amorphous SiO2 with 4.1 × 10¹⁴ OH groups/cm², reaction O-H* + WF6 → O-WF5* + HF (first ligand exchange), 1.45 nm² supercell by transition-state theory on RPBE//r2SCAN+rVV10 (remark: r2SCAN+rVV10 missed its lab check on barriers; one patch of a glass that a learned potential made; the products lie above the transition state) => log10 of the pseudo-first-order rate constant (s⁻¹) for reaction of a free site with the gas at 1 Torr and 100 °C -11.7, log10 of the pseudo-first-order rate constant (s⁻¹) for reaction of a free site with the gas at 1 Torr and 200 °C -9.0, log10 of the pseudo-first-order rate constant (s⁻¹) for reaction of a free site with the gas at 1 Torr and 300 °C -7.2, log10 of the pseudo-first-order rate constant (s⁻¹) for reaction of a free site with the gas at 1 Torr and 400 °C -5.9
chlorine-passivated silicon (001) surface with 2×1 periodicity, reaction SiH4(g) + Cl* → H* + SiH3Cl(g) (exchange with a surface group; the two bonds swap partners) at a surface Si atom, 2.36 nm² surface cell by transition-state theory on RPBE//r2SCAN+rVV10 (remark: not checked against measurements) => log10 of the gas-surface reaction rate in s⁻¹ per free site at a reactant gas pressure of 1 Torr and 400 °C -13.5, log10 of the gas-surface reaction rate in s⁻¹ per free site at a reactant gas pressure of 1 Torr and 600 °C -9.7, log10 of the gas-surface reaction rate in s⁻¹ per free site at a reactant gas pressure of 1 Torr and 800 °C -7.2, log10 of the gas-surface reaction rate in s⁻¹ per free site at a reactant gas pressure of 1 Torr and 1000 °C -5.5